Calculated properties

| Compound | System | Theory | Remark | C_Q (e²qQ/h) of ¹¹⁵In [MHz] |
|---|---|---|---|---|
| a-InGaZnO4 obtained at a quenching rate of 270 K ps⁻¹ | In atom (bonded to 5 O; 3.46 Å from the defect) at interstitial H (charge -1; as a hydroxyl; nearest metals In at 2.7 Å, In at 2.8 Å, Ga at 3.2 Å, In at 3.5 Å and Zn at 3.5 Å) | LAK on r2SCAN geometries | such values missed their lab check, which had only other elements; a learned potential made the glass; it may ionize in a larger cell; metals trap two of the electrons, and in HSE06 such forms are almost never as stable as charge +1 | 230 |